Calculated properties

We ran r2SCAN+rVV10 on bare NiAl(110) following oxygen adsorption, 1.1 × 10¹⁴ cm⁻² O added (0.92 nm² cell) (remark: from a provisional projection) and found that its initial-state average ICOHP of the back bonds to Ni left unbroken, for surface Al that gains 1 added O neighbours is -1.42 eV and its mean ICOHP of the intact Al–Ni back bonds after modification, for surface Al bonded to 1 added O is -1.23 eV.